r²SCAN+U+rVV10 gives MoC4O4F6 [P-1] a bulk modulus of 15 GPa.

DFT (r2SCAN) predicts that La3TiAl8 [R3m] has a bulk modulus of 74 GPa.

r²SCAN+U predicts that CaFeP2O7 [P-1] has a bulk modulus of 82 GPa.

DFT (r2SCAN) predicts that Sc12Co6Te [Im-3] has a bulk modulus of 77 GPa.

DFT (r2SCAN) gives Y2MgPt4Al3 [P-4m2] a bulk modulus of 131 GPa.

DFT (r2SCAN) predicts that HfTiZnC [R3m] has a bulk modulus of 129 GPa.

DFT (r2SCAN) predicts that Ca6Zn5Si [Cmmm] has a bulk modulus of 39 GPa.

DFT (r2SCAN) predicts that HfZn5 [Cmmm] has a bulk modulus of 106 GPa.

DFT (r2SCAN) predicts that Sr2(PO4)I [P2_1/c] has a bulk modulus of 33 GPa.

DFT (r2SCAN) predicts that ordered In0.25Ga0.75N [P3m1] has a bulk modulus of 176 GPa.

r²SCAN+rVV10 gives IrIn6Sb2 [P-62m] a bulk modulus of 66 GPa.

DFT (r2SCAN) predicts that gamma-Na2MoO4 has a bulk modulus of 38 GPa.

DFT (r2SCAN) predicts that Ca3Ni7C2 [R-3m] has a bulk modulus of 117 GPa.

DFT (r2SCAN) gives V4ZnC2As [P-6m2] a bulk modulus of 182 GPa.

DFT (r2SCAN) predicts that ZrNbGe [I4/mmm] has a bulk modulus of 152 GPa.

DFT (r2SCAN) gives Ti4WZn3 [P4/mmm] a bulk modulus of 131 GPa.

r²SCAN+rVV10 predicts that C26H19N3O6 [C2] has a bulk modulus of 13 GPa.

DFT (r2SCAN) predicts that rutile-type PdF2 [P4_2/mnm] has a bulk modulus of 100 GPa.

DFT (r2SCAN) gives TiRhPdPt [Pmmm] a bulk modulus of 237 GPa.

r²SCAN+U predicts that MnFeV4O12 [C2] has a bulk modulus of 58 GPa.

r²SCAN+rVV10 gives CaLa2Bi2 [P4/mbm] a bulk modulus of 50 GPa.

DFT (r2SCAN) predicts that Y4PSe2S [P2/m] has a bulk modulus of 86 GPa.

DFT (r2SCAN) predicts that Sr2Mg5Ag5 [Pmmm] has a bulk modulus of 47 GPa.

r²SCAN+U gives BaLaTi2O6 [P4/mmm] a bulk modulus of 184 GPa.